α-cristobalite SiO2(101) with 4.9 single silanols per nm², loss peak (mostly the O-H stretch of OH bonded to B) in the infrared difference spectrum (after less before, reacting groups only, field normal to the surface, 20 cm-1 line width) of the step B-O-H* + HfCl4 → B-O-HfCl3* + HCl (earlier: BCl3 binds at O-H and loses Cl as HCl, then H2O replaces the grafted group's Cl with OH, releasing HCl (twice)), 1.6 nm² cell by r2SCAN+rVV10 (remark: such values missed their lab check in r2SCAN+rVV10; the product may have lower forms) → ν̃_harm 3808 cm^-1
NiSi2 in Fm-3m, Ta on Ni's site by r2SCAN meta-GGA (remark: not checked against measurements) → defect formation energy of dissolved Ta, chemical potentials fixed by bulk Ta and bulk Ni 3.01 eV
monoclinic HfO2 in P21/c, S on O's site next to interstitial Cu, charge 0, spin 1/2, on the O site with 3 Hf at a mean 2.08 Å, about C1 symmetry, nucleus: S with 1 Cu at 2.20 Å and 3 Hf at 2.42 to 2.54 Å, part of the defect, 2.2 Å from the atom with the most spin by DD-PBE0 on HSE06 geometries (remark: this charge is never the stable one) → ³³S quadrupolar coupling constant C_Q -11.6 MHz, Voronoi spin population of the atom 0.006 electrons
the reaction Rh(CH2CHCH2)* → Rh(CH2CHCH)* + H* on Rh(100) by optB88-vdW//rev-vdW-DF2 (remark: the same calculation in rev-vdW-DF2 missed its lab check) → reaction barrier measured from the adsorbed reactant 0.42 eV
interstitial H near the interface of non-crystalline SiO2 on β-Ga2O3(-201), 1.6 Å into the amorphous SiO2 from interface 2, bonded to 1 O at charge +1, bonded to 1 Ga at charge -1 by r2SCAN meta-GGA (remark: one site in one model; one charge is only metastable; its depth differs with its charge; the same calculation in HSE06 missed its lab check) → Fermi-level position of the +1/-1 charge-state crossover above the β-Ga2O3 VBM 3.16 eV
wz-AlN:Li,P with 4.17% Li and 4.17% P as percentages of all cation sites, stress-free, one quasi-random Al44Li2P2N48 cell, lowest unconstrained path found for polarization reversal in 48 formula units by DFT-LDA (remark: not checked against measurements) → energy barrier for polarization reversal 84.5 meV per formula unit
fluorinated (-111) facet of m-ZrO2 carrying 18.0 F per nm², recoil ejection of ZrF from the surface, kick along the outward normal to the group ZrF as a whole, which has 3 Zr-O and 4 Zr-F bonds to the surface and whose Zr lies 1.80 Å below the highest atom, 1.33 nm² cell at 0 K, one trajectory after a recoil of 15.45 eV, the departing fragment being the kicked atoms with any ligands that hung on them, less any that have broken away by r2SCAN molecular dynamics → E_kin,n of the outgoing fragment at 98.34 fs 3.24 eV, E_kin,n of the outgoing fragment at 119.46 fs 3.12 eV, E_kin,n of the outgoing fragment at 143.12 fs 2.46 eV, E_kin,n of the outgoing fragment at 166.72 fs 2.12 eV, E_kin,n of the outgoing fragment at 194.8 fs 1.99 eV
H interstitial defect near the Al2SiO5–GaN(0001) interface, 2.8 Å into the amorphous Al2SiO5 from interface 2, the N face, (000-1), of GaN against Al2SiO5, bonded to 1 O at charge +1, bonded to 1 Al at charge -1 by HSE06 hybrid DFT (remark: one site in one model; this method missed its lab check) → one third of the trace of the 1H hyperfine tensor A, atom with the most spin, charge state 0 1436.6 MHz